Simulation summary

compound & symmetry & functional & remark & result \\
\hline
(011̄2)-oriented CuZn₃₂Se₃₂ surface & R3m, No. 160 & r²SCAN & on the first side of (01−12), next to Cu & CH₄ dissociation barrier starting from the gas-phase molecule at the r2SCAN level 0.79 eV; kinetic barrier to dissociation of surface-bound CH₄ with the r2SCAN meta-GGA 0.88 eV; ETS for CH₄ dissociation in r2SCAN 0.79 eV \\
CoSi₄ & I4/mmm, No. 139 & r²SCAN & - & K0 155 GPa \\
Cu₂₃O₁₂ & P222, No. 16 & r²SCAN & - & calculated band gap 0.00 eV \\
(101)-oriented ordered MgSn₀.₅Si₀.₅P₂ surface & P1, No. 1 & r2SCAN+rVV10 & may be polar & surface energy γ 0.98 J/m2 \\